Within ωB97X-D3(BJ), the reactant complex of the gas-phase reaction Hf(CH3)2Cp2 + HOSiH2OSiH2OH → Hf(OSiH2OSiH2OH)(CH3)Cp2 + CH4 (singlet; path: direct proton transfer from the second OH; second reactant: a molecular model of a pair of neighbouring silanols; surface modeled: silica) is found to have a length of the Hf–C bond that is cleaved in the reaction of 2.28 Å, a Hf-C MBO (bond broken on reaction) of 1.04, a H-O distance (shorter bond that the reaction breaks) of 0.96 Å, a H-O Mayer bond order (shorter bond that the reaction breaks) of 0.89, a H-O distance (longer bond that the reaction breaks) of 0.97 Å and a H-O Mayer bond order (longer bond that the reaction breaks) of 0.92.